Computed values

At the r²SCAN level, Sr₃Mg₂Sn₄ [No. 12] shows a dNN(Mg–Sn) of 2.88 angstrom and a dNN(Sr–Sn) of 3.33 angstrom.

At the r2SCAN+rVV10 level, Cr2Se3 [R-3m] shows a dNN(Cr–Se) of 2.47 angstrom.

At the r2SCAN+rVV10 level, Tl₂CdGeSe₄ [No. 121] shows a dNN(Ge–Se) of 2.38 angstrom, a dNN(Cd–Se) of 2.68 angstrom and a dNN(Tl–Se) of 3.32 angstrom.

At the r2SCAN+rVV10 level, Ba2Ag3BiSb4 [P-4m2] shows a dNN(Ag–Sb) of 2.75 angstrom, a dNN(Bi–Sb) of 3.01 angstrom and a dNN(Ba–Sb) of 3.65 angstrom.

According to r²SCAN, LaPdGa₂ [No. 166] has a dNN(Pd–Ga) of 2.57 angstrom and a dNN(La–Ga) of 3.17 angstrom.

According to r2SCAN+rVV10, NaAgThBr₆ [No. 102] has a dNN(Th–Br) of 2.84 angstrom, a dNN(Ag–Br) of 2.85 angstrom and a dNN(Na–Br) of 2.88 angstrom.

At the r2SCAN+rVV10 level, ordered K₁.₅Na₀.₅AgP [No. 6] shows a dNN(Ag–P) of 2.44 angstrom, a dNN(Na–P) of 3.04 angstrom, a dNN(K–P) of 3.21 angstrom, a shortest K–K distance of 3.24 angstrom and a dNN(K–Na) of 3.28 angstrom.

At the r²SCAN level, K₂TiSnO₄ [No. 59] shows a dNN(Ti–O) of 1.79 angstrom, a dNN(Sn–O) of 2.05 angstrom and a dNN(K–O) of 2.77 angstrom.

At the r2SCAN+U level, ordered Ba₀.₅Sr₀.₅MoO₃ [No. 139] shows a dNN(Mo–O) of 1.97 angstrom, a dNN(Ba–O) of 2.84 angstrom and a dNN(Sr–O) of 2.84 angstrom.

At the r2SCAN+rVV10 level, La₄YBi₅ [No. 87] shows a dNN(Y–Bi) of 3.21 angstrom and a dNN(La–Bi) of 3.27 angstrom.

According to r²SCAN, CeZnPN [No. 166] has a dNN(Ce–N) of 2.27 angstrom and a dNN(Zn–P) of 2.38 angstrom.

At the r2SCAN+rVV10 level, RbSb₃Se₅ [No. 14] shows a dNN(Sb–Se) of 2.55 angstrom and a dNN(Rb–Se) of 3.50 angstrom.

According to r²SCAN, V₆MnGa [No. 38] has a shortest V–V distance of 2.51 angstrom, a dNN(V–Mn) of 2.55 angstrom and a dNN(V–Ga) of 2.58 angstrom.

At the r²SCAN level, Rh₃Te₂ [No. 11] shows a dNN(Rh–Te) of 2.53 angstrom.

According to r²SCAN, MgCoRuSi [F-43m] has a dNN(Co–Si) of 2.52 angstrom, a dNN(Mg–Co) of 2.52 angstrom and a dNN(Mg–Ru) of 2.52 angstrom.

According to r²SCAN, BaPdH₄ [No. 63] has a dNN(Pd–H) of 1.70 angstrom and a dNN(Ba–H) of 2.64 angstrom.

According to r2SCAN+rVV10, CH₃O₃PPb [No. 148] has a dNN(H–C) of 1.09 angstrom, a dNN(P–O) of 1.53 angstrom and a dNN(Pb–O) of 2.26 angstrom.

At the r2SCAN+rVV10 level, copper(I) selenide (Cu₂Se) [No. 12] shows a dNN(Cu–Se) of 2.41 angstrom and a shortest Cu–Cu distance of 2.47 angstrom.

At the r2SCAN+U level, MgCoTeO₆ [No. 149] shows a dNN(Co–O) of 1.87 angstrom, a dNN(Te–O) of 1.92 angstrom and a dNN(Mg–O) of 2.13 angstrom.

According to r²SCAN, Pd₄Cu₄Ag [No. 2] has a shortest Cu–Cu distance of 2.56 angstrom, a dNN(Pd–Cu) of 2.60 angstrom and a dNN(Pd–Ag) of 2.69 angstrom.

According to r²SCAN, calcium neptunate (CaNpO₄) [No. 12] has a dNN(Np–O) of 1.95 angstrom and a dNN(Ca–O) of 2.38 angstrom.

At the r²SCAN level, K₅GaSn₂ [No. 11] shows a dNN(Ga–Sn) of 2.54 angstrom and a dNN(K–Sn) of 3.47 angstrom.

According to r2SCAN+U, Sr₂NiTaO₆ [No. 87] has a dNN(Ni–O) of 1.90 angstrom, a dNN(Ta–O) of 1.97 angstrom and a dNN(Sr–O) of 2.64 angstrom.

At the r2SCAN+rVV10 level, AgBi3Te5 [C2/m] shows a dNN(Ag–Te) of 2.81 angstrom and a dNN(Bi–Te) of 2.94 angstrom.